{"formula": "unsaturated Ga bond with As_2O back-bonds near the interface of Al2O3 on cation-terminated In0.5Ga0.5As(001)", "case": "0.5 Å into the In0.5Ga0.5As from interface 2, the lower cation-terminated (001) face of In0.5Ga0.5As against Al2O3, total charge 0, reaction: among the atoms of Ga-H + H′2, a step that breaks In-H and H-H and forms Ga-H, In-O and H-H", "xc": "HSE06 + transition-state theory with a kT/h prefactor", "remark": "one path at one site in one model; a more direct path may be much lower; not checked against measurements", "log10 of the zero-point-corrected reverse rate per second (at 125 °C)": 3.9, "log10 of the zero-point-corrected reverse rate per second (at 400 °C)": 7.8}